Computed values

compound & case & method & remark & result \\
\hline
a free-standing (011) film of 5 cation layers cut from non-polar orthorhombic (Pbcn) HfO2 & indexed on a 4.9 × 5.7 × 5.2 Å cell, bare & r²SCAN+rVV10 & not checked against measurements; it may have no barrier to the lower form; only metastable; the k-mesh can miss a band edge & ionisation energy (mean of both faces) 6.65 eV; electron affinity (mean of both faces) 1.96 eV; computed band gap (counting any surface states) 4.7 eV \\
vacuum-separated ZrO2 (010) slab containing 4 cation planes and constructed from the non-centrosymmetric orthorhombic structure (space group Pca2_1) & bare slab, polar direction along c & r²SCAN+rVV10 & the same calculation in HSE06 missed its lab check; the k-mesh can miss a band edge & ionisation energy (from the bulk band edge, mean of both faces) 7.63 eV \\